Cd7S5SeTe (R3m), at 3 GPa / r2SCAN meta-GGA / relative volume change: -3.611 %
Ca4Nb2O9 (P6_3/m) / DFT (PBEsol) / hole effective mass m_h* harmonically averaged over directions: 2.326 m0
Ir2Co5Ni3 (P3m1) / DFT (PBEsol) / volume per atom: 11.4 A^3/atom
Ti6Co5Ir (Immm) / DFT (PBEsol) / E_f: -0.49 eV atom⁻¹
CaZn2S3 (C2/m) / r2SCAN meta-GGA (remark: without LO-TO splitting) / highest optical phonon frequency at Γ: 313 cm^-1
RbNa2Au3BiAs (R3m) / AM05 (remark: doubtful: it includes the strain energy of another functional's geometry) / E_f: -0.33 eV atom⁻¹
PbMgSSe (R3m), P = 6 GPa / PET-OMAD-S (machine-learned potential) / volume per atom: 20.9 A^3/atom
InSbSe3 (P3m1) / r²SCAN+D3(BJ) (remark: doubtful) / average electron effective mass: 0.29 m0
VPt3Se4Te4 (P3m1), ferromagnetic / HSE06+D3(BJ) / net magnetization: 0.14 Bohr magnetons per atom
Sr2CoB2O6 (C2/m), (001) plane strained biaxially by -1.5% / DFT (PBEsol) / largest atomic spin magnetic moment: 2.580 Bohr magnetons / strain energy per atom: 4.649 meV per atom / average of the two in-plane principal stresses (tension taken as positive): -4.375 GPa
CoPSe (P2_1/c), P = 12 GPa / HSEsol / computed E_gap: 0.87 eV
Nb4Ta3Mo2 (P-3m1) / r2SCAN meta-GGA / E_f: -0.04 eV atom⁻¹